Simulation summary

When an oxygen divacancy in A-type La2O3 (charge -2, spin 1, on the O site with 6 La at a mean 2.73 Å and the O site with 4 La at a mean 2.39 Å, about Cs symmetry, nucleus: O with 4 La at 2.32 to 2.43 Å, 4.58 Å from the atom with the most spin, mean of 2 alike) is calculated with DD-PBE0 on HSE06 geometries, the ¹⁷O Fermi contact term is -0.66 MHz, the anisotropic ¹⁷O hyperfine coupling constant b (A∥ = a + 2b) is -1.95 MHz, the ¹⁷O quadrupolar coupling constant CQ is 0.95 MHz and the net spin within the atom's Voronoi cell is 0.040 electrons.
We ran r²SCAN on HSE06 geometries on a vacancy of O next to a vacancy of O in MgO (space group Fm-3m) (charge +1, spin 1/2, about D2h symmetry, nucleus: O with 6 Mg at 2.09 to 2.13 Å, 2.09 Å from the atom with the most spin, mean of 2 alike) (remark: in a test radical the isotropic part was over 25% off the all-electron value) and found that its ¹⁷O Fermi contact term is -13.2 MHz and its anisotropic ¹⁷O hyperfine coupling constant b (A∥ = a + 2b) is -2.62 MHz.